With r2SCAN0, we obtain for Ba8O24TiZr7 [P4mm, #99] a formation energy of -3.63 eV per atom.

Calculations on BaO6OsRb2 [C2/m, #12] with r2SCAN meta-GGA yield a formation energy of -1.79 eV per atom.

Calculations on marcasite LiO2 [Pnnm] with r2SCAN meta-GGA yield a formation energy of -0.99 eV per atom.

With r2SCAN meta-GGA, we obtain for As2KRh2 [I4/mmm, #139] a formation energy of -0.71 eV per atom.

With r2SCAN+rVV10, we obtain for CrB-type scandium monosilicide [Cmcm, #63] a formation energy of -0.89 eV per atom.

With HSEsol, we obtain for Mg18S18Se18SnZn17 [P3m1, #156] a formation energy of -1.18 eV per atom.

With r2SCAN meta-GGA, we obtain for CaO7Ti3 [Pnma, #62] a formation energy of -3.29 eV per atom.

Calculations on tricalcium uranate [P2_1/c, #14] with r2SCAN meta-GGA yield a formation energy of -3.40 eV per atom. In experiments on Ca3UO6 (phase not stated), the formation enthalpy is -3305.4 kJ/mol, or -3.4258 eV/atom (298.15 K, solution calorimetry).

With r2SCAN+U+rVV10, we obtain for Cr3(PO4)2 [P21/c] a formation energy of -2.27 eV per atom.

Calculations on Pt5AgAs [P4/mmm] with r2SCAN meta-GGA yield a formation energy of -0.11 eV per atom.

With HSE06 hybrid DFT, we obtain for Li24Nb7O32Ta [R3m, #160] a formation energy of -2.51 eV per atom.

Calculations on CeSiTh [I4/mmm, #139] with r2SCAN+rVV10 yield a formation energy of -0.57 eV per atom.